Simulation summary

intermetallic HfRhNiZn (I-4m2, No. 119), (100) slab, 10.1 Å slab
functional: TASK
work function: 4.0 eV

TaNb10 (C2/m)
functional: HSE06
calculated band gap: 0.0 eV